First-principles data

crystal & case & functional & remark & result \\
\hline
SnS-structured monolayer SnSiSeTe with Si and Te uppermost and Sn and Se lowermost & optimized after seeding polar displacements & r2SCAN+rVV10 & not checked against measurements; another form is lower than the polar one & valence band top relative to E$_{vac}$ above the layer, at k = 0.80 k$_{X}$ on Γ–X -4.393 eV; conduction band minimum relative to the vacuum above (at 0.11 of the way from Y to S) -3.810 eV \\
parallel GaSe-type InS/SnSe$_{2}$ heterobilayer (InS on top) in AbC/BccB stacking & stacking sequence read from the bottom up, capital letters denote anions, lattice-matched by strain & HSE06 on r2SCAN+rVV10 geometries & not checked against measurements & valence band edge relative to the vacuum level above the top surface (at 0.25 of the distance from Γ to M) -6.604 eV; contribution of layer 1 from the bottom to the valence band maximum 100 %; contribution of layer 2 from the bottom to the valence band maximum 0.00 %; energy of the conduction band bottom at M with the top-side vacuum level set to zero -5.125 eV; contribution of layer 1 from the bottom to the conduction band minimum 98 %; contribution of layer 2 from the bottom to the conduction band minimum 2 % \\